| compound | system | method | formation enthalpy [eV] |
|---|---|---|---|
| TiSSe | neutral S-on-Se antisite in a sheet, 36-atom cell, from the pure elements | PET-MAD-S 1.6 (machine-learned potential) | -0.34 |